Rb2O2 (Immm, No. 71)
functional: DFT (r2SCAN)
volume: 22.1 Å³/atom